Calculated properties

gaseous CoH(CO)2, name: dicarbonylhydridocobalt / PBE0-D3(BJ)//ωB97X-D3(BJ) (remark: the singlet is spin-contaminated, so the true gap may differ much) / electronic energy of the singlet relative to the triplet 0.41 eV
WSi2, [001]-oriented step edge on the (110) face, C11b structure, unreconstructed, one layer high, from the vicinal (310) surface with terraces 4.5 Å wide, for the W atom with 6 neighbours within 3.13 Å / DFT (PBEsol) / outward displacement from the bulk site (normal to the vicinal surface) -0.17 Å / mean change in its bond lengths from the bulk -3.4 % / centre of its occupied d states (relative to the Fermi level) -2.25 eV